Calculated properties

At the SevenNet-l3i5 (machine-learned potential) level, Ni substituting for Ir in NbIr in P4/mmm (1 in 16) shows a substitution energy of 0.5 eV.
At the DFT (PBEsol) level, Mn_Mg in MgTi in P4/nmm (1 in every 18 substituted) shows a substitution energy of 0.9 eV.
According to DFT (PBEsol), Zr substituting for Nb (3-fold site) in HfNb2WC3 in R3m (1 in 14) has a substitution energy of 0.0 eV.
At the PET-OMat-S (machine-learned potential) level, Hf_La (next to 4 La and 12 Pt) in La3YPt8 in Cm (1 in every 9 substituted) shows a substitution energy of 1.4 eV.
At the DFT (PBEsol) level, Cl_P in Pd5ZnP in P4/mmm (1 in every 4 substituted) shows a substitution energy of 3.1 eV.
At the SOGGA level, Bi_Mo in wolframite-type NiMoO4 (1 in every 8 substituted) (remark: not the ground state; doubtful: it includes the strain energy of another functional's geometry) shows a substitution energy of 5.1 eV.
At the HSE06 hybrid DFT level, S substituting for O (site 2 of 5) in monoclinic Lu2O3 in C2/m (1 in 18) shows a substitution energy of 4.0 eV.
According to PET-OMAD-S (machine-learned potential), Sn_Mg in SrMgIn2Al in I-4m2 (1 in every 5 substituted) has a substitution energy of 0.1 eV.
At the rVV10 level, Li_Sb in tetradymite-type Sb2SeTe2 (1 in every 14 substituted) (remark: doubtful) shows a substitution energy of -0.6 eV.
According to SOGGA, Al_Sn (site 3 of 5) in Sn7GeO8 in P4mm (1 in every 14 substituted) (remark: doubtful: it includes the strain energy of another functional's geometry) has a substitution energy of -1.3 eV.
At the BEEF-vdW level, Hg_Ga in Hf2Zn2Ga in P4/mbm (1 in every 6 substituted) shows a substitution energy of 0.9 eV.
At the HSE06 hybrid DFT level, Ge_P in GaAlPAs in P3m1 (1 in every 9 substituted) (remark: doubtful: it includes the strain energy of another functional's geometry) shows a substitution energy of 2.5 eV.
At the HSE06 hybrid DFT level, Cd substituting for Cu in YCuF6 in R-3 (1 in 4) (remark: doubtful: it includes the strain energy of another functional's geometry) shows a substitution energy of 0.9 eV.
At the r2SCAN meta-GGA level, Cu_Ni in D019 Ni3In (1 in every 18 substituted) (remark: doubtful) shows a substitution energy of 0.0 eV.
According to r2SCAN meta-GGA, Sn_In in Mg3HfIn4 in C2/m (1 in every 16 substituted) has a substitution energy of 0.1 eV.
At the PET-OMat-S (machine-learned potential) level, Cu substituting for Pd (8-fold site) in MgY2Pd3Al4 in P-4m2 (1 in 12) shows a substitution energy of 1.4 eV.